| crystal | system | functional | remark | result |
|---|---|---|---|---|
| CaMgSi₂O₆ in the amorphous state | one He atom, deepest energy well in a single cell, centered 2.9 Å from the closest atom of the undisturbed matrix, with a closest contact of 2.91 Å between He and O | PBE0-D3(BJ) on r²SCAN+rVV10 geometries | not checked against measurements; a learned potential made the glass | binding energy of the dissolved species in the host (free gas as zero, negative if bound) -0.06 eV |
| gas-phase reaction Hf(CH3O)(MeCp)2(CH3) + cyclo[CH2SiH2CH2SiH2] → Hf(CH2SiH2CH2SiH2(cyclo[CHCHCHCHC(CH3)]))(CH3O)(MeCp)(CH3) | second reactant: a molecular model of a carbosilane ring of two Si; surface modeled: a low-k organosilicate | PW6B95-D3(BJ)//ωB97X-D3(BJ) | not checked against measurements; another of the model's groups binds in the highest saddle, which may lie too low | activation enthalpy ΔH‡ at 298 K for the singlet pathway from isolated reactants 185.0 kJ mol⁻¹ |
| bare monoclinic ZrO₂(-111) substrate | ordered monolayer of the sulfonic acid C4H10O3S (R-SO3H → RSO3* + H*, R = butyl, H* on a surface anion), 4.51 molecules/nm², 2 per cell | BEEF-vdW on rev-vdW-DF2 geometries | this kind of calculation missed its lab check; such changes were mostly too negative | work function change upon coating (vacuum level shift, no band bending) -0.72 eV |
| the transition state of the gas-phase protolysis WOClI3 + HI → WOI4 + HCl | singlet path | ωB97X-D3(BJ) | - | forming H–Cl bond length 1.85 Å; Mayer bond order of the developing hydrogen–chlorine bond 0.20 |
| S at the O site near the interface of a-HfO₂ on ML MoS₂ | a-HfO₂ side, 1.4 Å from interface 2, site with 3 Hf nearest neighbors | HISS | one site in one model; includes a wider rearrangement of the stack; the same calculation in HSE06 missed its lab check | (+2/0) charge transition level above the VBM of monolayer MoS₂ 1.89 eV |
| β-Si3N4(0001) with 6.0 NH2 and 6.0 NH per nm² | band of the antisymmetric Mo-F stretch of F bonded to Mo (mixed with the motion of the slab's own bonds; 2 modes per cell) at the reacting site after the step N-H* + MoF6 → N-MoF5* + HF, 1.5 nm² cell | r²SCAN+rVV10 | other bonds also changed, which the equation doesn't show; the product may have lower forms | mean internuclear distance r of the bonds taking part in the stretch 1.897 Å; k∥ (Cartesian, interatomic, along the bond) 17.3 eV/Å² |
| fluorinated (001) surface of monoclinic HfO₂ with a bridging F coverage of 7.6 nm⁻² | surface O atom (bonded to H and 2 Hf; 0.1 Å below the adsorbate-free surface's top heavy atom) beside reacted HBr (split into Br (on Hf) and H (on O)), surface concentration Γ = 0.95 nm⁻² | r²SCAN ΔSCF on r²SCAN+rVV10 geometries | its lab check passed, but had no case like this; one of several forms of this termination; the surface is metastable, as it has a lower form; other products may be lower | EB(O 1s) (adsorbate-free surface E_vac = 0, calibrated to one experimental line) 537.84 eV; O 1s binding energy shift relative to the substrate peak 1.40 eV; initial-state O 1s chemical shift referenced to the substrate signal 0.40 eV; final-state contribution to the O 1s core-level shift relative to the substrate peak 1.00 eV |
| Rh(acac)(cod)/O₃ thermal ALD of Rh on the Rh(211) substrate with an added H₂ step at the end of each cycle | doses: 10 Pa for 2 s then 100 Pa for 10 s then 100 Pa for 10 s, with 5 s purges, acac: acetylacetonate, cod: 1,5-cyclooctadiene | a mean-field microkinetic model on rev-vdW-DF2 (worse than guessing on published processes) | this model missed its lab check; every site acts as a step edge in the model; the precursor already loosens a ligand as it lands; the model has no sink for the precursor's carbon, so any that stays limits growth; saturation is unsure, as dense layers rebuild the surface; no growth of Rh; that may be false, as this functional puts deposition too far uphill | net areal density of Rh atoms added per cycle at 100 °C 0.00 atoms/nm² |
| h-boron nitride | silicon replacing boron, spin magnetic moments of 0 and 1 μB in charge states +1 and 0, respectively | r2SCAN | from an extrapolated curve; such values missed their lab check | energy released on relaxing charge state 0 from the equilibrium geometry of charge state +1 to its own 2.21 eV |
| a-In-Zn-O (cation ratio In:Zn = 5:1) | O atom (bonded to 2 In and 2 Zn; 3.74 Å from the defect) at interstitial H (charge +1; as a hydroxyl; nearest metals Zn at 2.4 Å, In at 2.6 Å, In at 2.7 Å, In at 2.8 Å and Zn at 2.8 Å) | LAK on r²SCAN geometries | such values missed their lab check; a learned potential made the glass | C_Q (e²qQ/h) of ¹⁷O -2.88 MHz |
| w-aluminium nitride | boron–boron complex (B_{Al}–B_{Al}), +1 charge state, S = 1/2, symmetry close to C1 | DD-PBE0 on HSE06 geometries | - | total aluminum spin population 0.01 electrons; total boron spin population -0.01 electrons; total nitrogen spin population 0.99 electrons |
| monoclinic gallium sesquioxide | zinc–fluorine complex (Zn_{Ga}–F_{O}), lowest formation energy configuration for each q | DD-r²SCAN | not checked against measurements | lowest eigenvalue of the elastic dipole tensor in charge state 0 (positive for lattice expansion) 2.6 eV; intermediate eigenvalue of the elastic dipole tensor in charge state 0 (positive for lattice expansion) 3.8 eV; elastic dipole tensor, max. principal value (q = 0, > 0 for expansion) 4.4 eV |
| MgZnO₂(Pmc21):Ce_Zn 6.25%, 1.3×10²¹ cm⁻³ | ordered alloy phase, periodic dopants in the neutral charge state, undoped r2SCAN lattice vectors, spin-orbit effects omitted | HSE06 on r²SCAN geometries | this method missed its lab check | optical (conductivity) effective mass of electrons in the a direction (undoped host, RBA, same carrier density) 0.480 mₑ; b-axis optical mass m*_opt (undoped host, rigid bands, same electron concentration) 0.496 mₑ; c-axis electron conductivity mass of the pristine host under equivalent rigid-band n-type doping 0.488 mₑ |
| the gas-phase ligand exchange CuI + BCl3 → CuCl + BCl2I | - | ωB97M-V//ωB97X-D3(BJ) | not checked against measurements | enthalpy change from reactants to products at 298 K 71.4 kJ mol⁻¹; reaction Gibbs free energy (T = 100 °C, p = 1 bar) 67.3 kJ mol⁻¹; reaction Gibbs free energy (T = 200 °C, p = 1 bar) 66.2 kJ mol⁻¹; reaction Gibbs free energy (T = 300 °C, p = 1 bar) 65.1 kJ mol⁻¹; reaction Gibbs free energy (T = 400 °C, p = 1 bar) 64.0 kJ mol⁻¹ |
| third transition state in the aqueous cleavage of the Si-O bond of Si(CH3)(OH)2-OSiH3 (a cluster model of a low-k organosilicate) by H2O2 (keeping its O-O bond) | 3 further explicit waters, etchant at 1 mol/L, associative path; at this point: Si-O breaks | ωB97M-V/SMD//B3LYP-D4 | - | Si(central)–O(leaving) Wiberg index 0.17; IAO net charge q(Si) of the central atom 1.80 e; intrinsic atomic orbital (IAO) charge of the departing oxygen -0.88 e |
| low-cristobalite SiO₂(101) carrying 4.9 single (Q³) SiOH groups per 100 Å² | reaction O-Ta(OEt)4* + H2O → O-Ta(OH)(OEt)3* + EtOH (co-reactant's ligand exchange; following O-H* + Ta(OEt)5 → O-Ta(OEt)4* + EtOH; the grafted Ta is bonded to one O and one OH of the surface), cell area 1.63 nm² | transition-state theory on r²SCAN+rVV10 | this method missed its lab check on barriers; the products lie above the transition state | base-10 log of the elementary-step rate constant, in s⁻¹, from the adsorbed initial state at 100 °C 9.2; base-10 log of the elementary-step rate constant, in s⁻¹, from the adsorbed initial state at 200 °C 9.9; base-10 log of the elementary-step rate constant, in s⁻¹, from the adsorbed initial state at 300 °C 10.3; base-10 log of the elementary-step rate constant, in s⁻¹, from the adsorbed initial state at 400 °C 10.6 |